| Compound | Case | Method | Remark | Segregation energy relative to the film center (negative = favorable) [eV per Si] |
|---|---|---|---|---|
| free-standing HfO2 slab (parent phase: polar orthorhombic Pca21, orientation: (100), cation layers: 6) | polar axis c, 1×2 cell, bare, doped with 1 Si for Hf per 51 Å² cell, dopants in the second cation layer | r2SCAN on r2SCAN+rVV10 geometries | the same calculation in r2SCAN+rVV10 missed its lab check; the doped film is only metastable; includes the doped film's leaving its phase with the dopants in the middle | -0.056 |
| m-ZrO2 (-111) slab in vacuum (P21/c, 6 cation layers) | bare, doped with 1 Si for Zr per 44 Å² cell, dopants in the second cation layer | LDA on r2SCAN+rVV10 geometries | the same calculation in r2SCAN+rVV10 missed its lab check | -0.169 |